Computed values

- ScFe₃ (R3̄m): HSE06 density of states within about 0.4 eV of the Fermi energy 0.489 states/eV per atom, spin polarisation in the vicinity of the Fermi level -33.43 %, largest local magnetic moment (spin contribution) 3.148 μ_B
- FePtPdNi(100) (I4̄m2), film thickness 3.8 Å: BEEF-vdW work function Φ 5.09 eV
- MgNi₆Ge₆(101̄1) (P6/mmm), film thickness 7.6 Å: HISS work function Φ 4.77 eV
- Co₂Cu₂Al (I4/mmm): BEEF-vdW net spin moment 0.25 Bohr magnetons per atom